DFT results

[r²SCAN+rVV10] In₅Te₆ in R3̄m, #166: volume = 30.5 Å3/atom